Computed values

the reaction [CH3][N]1[SiH]2[N]([CH3])[C]12[CH3]* → cyclo[C(CH3)N(CH3)SiHN(CH3)]* on Ir(111)
functional: harmonic transition-state theory on r2SCAN+rVV10//rev-vdW-DF2
remark: the same calculation in rev-vdW-DF2 missed its lab check on barriers; a pose with a barely broken bond is lower; it probably has a faster way to split; further bonds break past the saddle
log10 of the rate constant of the forward reaction in s⁻¹ at 200 °C: 8.9
log10 of the rate constant of the forward reaction in s⁻¹ at 300 °C: 9.6
log10 of the rate constant of the forward reaction in s⁻¹ at 400 °C: 10.1